{"formula": "strontium nickel gold arsenide (Sr2NiAuAs2)", "sg": "P-6m2, no. 187", "xc": "r²SCAN", "Sr-site V_zz [×10²¹ V/m²]": -1.73, "(V_xx − V_yy)/V_zz at the Sr site": 0.00, "Sr NQCC (absolute value) [MHz]": 12.8, "highest-frequency Sr NQR line [MHz]": 2.13, "Ni-site V_zz [×10²¹ V/m²]": -1.31, "(V_xx − V_yy)/V_zz at the Ni site": 0.00}
{"formula": "HfS3", "sg": "P21/m", "xc": "r2SCAN+rVV10", "Hf-site V_zz [×10²¹ V/m²]": -2.72, "(V_xx − V_yy)/V_zz at the Hf site": 0.05, "Hf NQCC (absolute value) [MHz]": 221, "highest-frequency Hf NQR line [MHz]": 47.4}